First-principles data

Calculations on Al4PBi2Sb in I-42m with LAK (remark: doubtful: it includes the strain energy of another functional's geometry) yield a heat of formation of -0.13 eV/atom.